Calculated properties

We ran r2SCAN+rVV10 on the band of the O-H stretch of OH bonded to Hf (the highest in wavenumber of 3 such; one mode per cell) at the reacting site before the step Hf-O-H* + AlMe3 → Hf-O-AlMe2* + CH4 (earlier: HfCl4 binds at O-H and loses Cl as HCl, then H2O replaces the grafted group's Cl with OH, releasing HCl (three times)) on (101) surface of α-cristobalite SiO2 with 4.9 Q³ silanols/nm² (1.6 nm² cell) (remark: not checked against measurements) and found that its infrared intensity (per cell, field normal to the surface) is 100 km/mol.